Formula  Space group  System  Method  Remark  Mean phonon-defect scattering rate τ⁻¹ at 2 THz from the force-constant perturbation V$_{K}$ alone [ns⁻¹]  Mean phonon-defect scattering rate τ⁻¹ at 3 THz from the force-constant perturbation V$_{K}$ alone [ns⁻¹]  Mean phonon-defect scattering rate τ⁻¹ at 4 THz from the force-constant perturbation V$_{K}$ alone [ns⁻¹]  Mean phonon-defect scattering rate τ⁻¹ at 6 THz from the force-constant perturbation V$_{K}$ alone [ns⁻¹]  Mean phonon-defect scattering rate τ⁻¹ at 8 THz from the force-constant perturbation V$_{K}$ alone [ns⁻¹]  Mean phonon-defect scattering rate τ⁻¹ at 12 THz from the force-constant perturbation V$_{K}$ alone [ns⁻¹]
3C-silicon carbide  No. 216  As incorporated on the C sublattice, charge +1, no free-carrier scattering, 1e20 defects/cm³  PBEsol (partly with r2SCAN force constants) + T-matrix and Boltzmann transport  the same calculation in r2SCAN missed its lab check on dopants that give free carriers; the defect's scattering is probably a little low  0.049  0.30  1.2  12  110  49